Calculated properties

1. CsCl-type MgPd: HSE06, intrinsic part, bands filled at 300 K intrinsic spin Hall conductivity calculated with HSE06 2 ħ/e S/cm, HSE06 intrinsic SHC for a spin current polarized along its flow direction 0 ħ/e S/cm
2. YZnSn (P6<sub>3</sub>/mmc, hexagonal): HSE06, intrinsic part, bands filled at 300 K intrinsic spin Hall conductivity calculated with HSE06 -81 ħ/e S/cm, HSE06 intrinsic SHC for a spin current polarized along its flow direction 41 ħ/e S/cm
3. Y<sub>4</sub>BiSe<sub>2</sub> (Cmcm, orthorhombic): HSE06, intrinsic part, bands filled at 300 K intrinsic spin Hall conductivity calculated with HSE06 -167 ħ/e S/cm, HSE06 intrinsic SHC for a spin current polarized along its flow direction 73 ħ/e S/cm
4. CsCl-type ZrZn: HSE06, intrinsic part, bands filled at 300 K intrinsic spin Hall conductivity calculated with HSE06 -405 ħ/e S/cm, HSE06 intrinsic SHC for a spin current polarized along its flow direction 0 ħ/e S/cm
5. HgBiSb (R3m, rhombohedral): HSE06, intrinsic part, bands filled at 300 K intrinsic spin Hall conductivity calculated with HSE06 243 ħ/e S/cm, HSE06 intrinsic SHC for a spin current polarized along its flow direction 147 ħ/e S/cm
6. TaAl<sub>2</sub> (I4<sub>1</sub>/amd, tetragonal): HSE06, intrinsic part, bands filled at 300 K intrinsic spin Hall conductivity calculated with HSE06 69 ħ/e S/cm, HSE06 intrinsic SHC for a spin current polarized along its flow direction 22 ħ/e S/cm
7. Ta<sub>2</sub>AlC MAX phase (P6<sub>3</sub>/mmc, hexagonal): HSE06, intrinsic part, bands filled at 300 K intrinsic spin Hall conductivity calculated with HSE06 -520 ħ/e S/cm, HSE06 intrinsic SHC for a spin current polarized along its flow direction 150 ħ/e S/cm
8. Ca<sub>2</sub>Pd<sub>3</sub>Ge (R-3m, rhombohedral): HSE06, intrinsic part, bands filled at 300 K intrinsic spin Hall conductivity calculated with HSE06 -149 ħ/e S/cm, HSE06 intrinsic SHC for a spin current polarized along its flow direction 97 ħ/e S/cm
9. BiSc<sub>3</sub>Te<sub>3</sub> (P2<sub>1</sub>/m, monoclinic): HSE06, intrinsic part, bands filled at 300 K intrinsic spin Hall conductivity calculated with HSE06 -34 ħ/e S/cm, HSE06 intrinsic SHC for a spin current polarized along its flow direction 142 ħ/e S/cm
10. Ba<sub>2</sub>As (R-3m, rhombohedral): HSE06, intrinsic part, bands filled at 300 K (remark: without its moments) intrinsic spin Hall conductivity calculated with HSE06 0 ħ/e S/cm, HSE06 intrinsic SHC for a spin current polarized along its flow direction 1 ħ/e S/cm
11. ZrNi<sub>3</sub>Zn<sub>9</sub> (C2/m, monoclinic): HSE06, intrinsic part, bands filled at 300 K intrinsic spin Hall conductivity calculated with HSE06 76 ħ/e S/cm, HSE06 intrinsic SHC for a spin current polarized along its flow direction 121 ħ/e S/cm
12. GaSiTe (R-3m, rhombohedral): HSE06, intrinsic part, bands filled at 300 K intrinsic spin Hall conductivity calculated with HSE06 3 ħ/e S/cm, HSE06 intrinsic SHC for a spin current polarized along its flow direction 1 ħ/e S/cm